Computed values

compound, symmetry, case, method, result
Hf3SiO8, P-43m, "neutral O vacancy (4-fold site), 48-atom cell", DFT-HSE06, mean outward shift of the defect site's first shell of neighbours -0.182 Å; largest shift of a host atom 0.182 Å
CuMgSiO₄, Imma, -, DFT-HSE06, largest spin moment on one atom 0.750 μB
Al₂InBP₄, Amm2, -, DFT-r2SCAN, shear modulus (Hill average) 52.09 GPa; Young's modulus (Hill average) 130.7 GPa; Poisson's ratio (Hill average) 0.255; Vickers hardness (empirical estimate) 7.866 GPa; longitudinal speed of sound in a polycrystal 6.982 km/s; transverse speed of sound in a polycrystal 4.006 km/s
B2 CuPd, -, "Sn atom occupying a Cu lattice site, 1 of 16 replaced", r²SCAN+SOC, density of states within about 0.4 eV of the Fermi level 0.520 states/eV per atom